crystal & symmetry & functional & result \\
\hline
Li$_{2}$Cu & I4/mmm & r²SCAN+D3(BJ) & volume per atom 14 Å^3/atom \\
Ba$_{3}$Zn$_{2}$Sb$_{4}$ & C2/m & r2SCAN & average distance from the Sb site to the atoms in its nearest-neighbour shell 2.796 Å \\